First-principles data

Crystal; Space group; System; Method; Remark; Result
Nb6PtSn; Pm-3; -; PBEsol; -; "Poisson's ratio (Voigt–Reuss–Hill average) 0.344; longitudinal sound velocity v_l (polycrystalline) 5.272 km/s; aggregate shear-wave velocity V_S 2.567 km/s; Debye temperature Θ_D from the average sound velocity 330.8 K"
Ge5S2Se2Te; R3m; -; r2SCAN; -; CBM effective mass 0.26 m_e
orthorhombic ordered CsMg0.5Zn0.5AgSe2; No. 21; -; N12; -; average volume per atom 29.6 Å^3/atom
Heusler TiNi2In; -; -; SOGGA; -; average volume per atom 13.6 Å^3/atom
tetragonal BeZn2; No. 139; -; PET-OMat-S (machine-learned potential); -; formation enthalpy 0.14 eV per atom
TaP; I41md; +1.6% biaxial strain in the (001) plane; HSE06; -; average volume per atom 15.9 Å^3/atom
trigonal MgCa2F6; No. 162; -; PBEsol; without LO-TO splitting; highest optical phonon frequency at Γ 426 cm^-1
tetragonal Ti4NbCo; No. 123; sheared by +6.75% between the [001] and [100] axes; mBEEF; -; magnetization M 0.07 μ_B/atom
Au2HgSnTeSe3; Cm; -; r2SCAN; -; calculated energy gap 0.00 eV
monoclinic AlSbO4; No. 13; -; r2SCAN+D3(BJ); doubtful: it includes the strain energy of another functional's geometry; formation enthalpy -2.35 eV per atom
trigonal RbBaSbCl6; No. 149; -; r2SCAN0; -; average volume per atom 37.2 Å^3/atom
rhombohedral ordered Sn0.2Ge0.8; No. 160; -1.6% [0001] uniaxial strain; PBEsol; without LO-TO splitting; highest optical phonon frequency at Γ 276 cm^-1